Zn4SSe3 (Pm, monoclinic) by PET-MAD-S 1.6+D3(BJ) (machine-learned potential) => formation energy -0.9 eV/atom
SnGeSi2O8 (Imm2, orthorhombic) by DFT-PBE (remark: doubtful: it includes the strain energy of another functional's geometry) => formation energy -2.0 eV/atom
lanthanum aluminum oxide (P3m1, trigonal) by MACE-MPA-0 (machine-learned potential) => formation energy -2.9 eV/atom; vs experiment: LaAlO3 (perovskite, R-3c): formation enthalpy -1801.6 kJ/mol (298 K)
PbSnHfNbO6 (F-43m) by SevenNet-0 (machine-learned potential) => formation energy -2.2 eV/atom
Ni3Fe (R-3m) by MACE-MPA-0 (machine-learned potential) => formation energy 0.0 eV/atom
Cu2InAlO4 (P-3m1) by rSCAN => formation energy -1.7 eV/atom
WSiC2 (R3m, rhombohedral) by DFT-PBEsol => formation energy 0.3 eV/atom
CuRuPCl (Pmm2, orthorhombic) by PBE+D3(BJ) => formation energy 0.1 eV/atom
Lu3TaO7 (Cmmm, orthorhombic) by SCAN (remark: doubtful: it includes the strain energy of another functional's geometry) => formation energy -3.7 eV/atom
SnGe3S2Se2 (Pm) by rev-vdW-DF2 => formation energy -0.4 eV/atom
BaNiHfO4 (I4mm) by DFT (LDA) (remark: doubtful: it includes the strain energy of another functional's geometry) => formation energy -2.8 eV/atom
Y2TaNO8 (Cm) by DFT-PBE => formation energy -2.1 eV/atom